According to HSE06 hybrid DFT, Hf2Si4Ti3 (P21/c) has a density of states N(E) averaged over approximately EF ± 0.4 eV of 0.438 states/eV per atom.